Simulation summary

r2SCAN predicts that MgCd5S6 (P3m1, trigonal) has a calculated band gap of 1.83 eV.

HSE12s predicts that ZrAuAg2 (I-4m2, tetragonal) has a calculated band gap of 0.00 eV.